Calculations on CdCa<sub>2</sub>O<sub>3</sub> (space group #164) with HSE yield a computed band gap of 3.92 eV.
Experimentally, ZrO2 (phase not stated) has a band gap of 5.8 eV (indirect). With HSE, we obtain for cotunnite-type ZrO2 (space group Pnma) a computed band gap of 4.46 eV.
With HSE, we obtain for Nd2BiO2 (space group I4/mmm) a computed band gap of 0.00 eV.
Calculations on RbCaSbI6 (space group P312) with HSE yield a computed band gap of 3.27 eV.